Computed values

Calculations on Al_Zn-Vac_Te in ZnTe [F-43m, cubic] with HSE06 (remark: the host may rearrange around Al_Zn–v_Te(-1); Al_Zn–v_Te can rearrange into a lower defect; v_Te can rearrange into a lower defect) yield a binding energy (positive if they attract) (Fermi level at the conduction band's bottom) of 1.86 eV.
With DD-RSH-CAM, we obtain for the Vac_Te defect in InBiTeS2 [P2_1/m, monoclinic] (remark: further charges may be stable) a transition level above valence band (+2/0) of 0.99 eV and a transition level below conduction band (+2/0) of 0.64 eV.
Calculations on CrScY2S6(010) surface [P2_1/c, monoclinic] (terminated by S over S and Y) with r2SCAN yield an outer atoms move out from slab middle (S) of -0.18 Å.
With r²SCAN+rVV10, we obtain for In4Bi2S9(001) surface [P2_1/m, monoclinic] (terminated by Bi over S (out of InS2), S, InS (out of InS2) and In, from the bulk band edges) an electron affinity of 2.4 eV.